DFT results

[r²SCAN+rVV10] α-cristobalite SiO2(101) surface with 4.9 single silanol groups per nm², band of the antisymmetric deformation of CH3 bonded to Si (6 modes per cell) at the reacting site before the step O-SiMe3* + SiCl4 → O-SiCl3* + SiMe3Cl (earlier: SiMe3(NMe2) binds at O-H and loses NMe2 as HNMe2), 1.6 nm² supercell (remark: such values missed their lab check in r2SCAN+rVV10): harmonic wavenumber of the band's lowest mode = 1434 cm-1, harmonic wavenumber of the band's highest mode = 1465 cm-1, harmonic wavenumber (as seen by a field normal to the surface) = 1460 cm-1, harmonic wavenumber (as seen by a field parallel to the surface) = 1448 cm-1